compound, symmetry, theory, remark, result
LuTa3O9, P21/m, r2SCAN, -, shortest distance from Lu to its first shell of neighbours 2.272 Å; longest distance from Lu to its first shell of neighbours 2.491 Å
ScB3N4, "Pmm2, #25", LDA, doubtful: it includes the strain energy of another functional's geometry, formation energy -0.7 eV/atom
Ge3Si3N8, P-6, r2SCAN, -, volume 11 Å³/atom
YIn3N4, "Pmmm, #47", PET-OMat-S (machine-learned potential), -, formation energy -0.3 eV/atom